Compound	Case	Method	Remark	Result
Si* on Mo(110) with 10.7 pre-adsorbed Si* per nm²	surface cell area 1.12 nm²	rev-vdW-DF2	an adsorbed state may be short-lived	net charge of the adsorbed species by Bader analysis -0.05 e; adsorption-induced work function change 0.01 eV; highest adsorbate normal-mode frequency (harmonic approximation) 234 1/cm
Ru(chd)(CO)2 adsorbed on Ru(0001)	chd: 1,3-cyclohexadiene	rev-vdW-DF2	-	net charge of the adsorbed species by Bader analysis -0.82 e; ΔΦ (after minus before adsorption) at one adsorbate per 1.59 nm² -0.63 eV; highest adsorbate normal-mode frequency (harmonic approximation) 3103 1/cm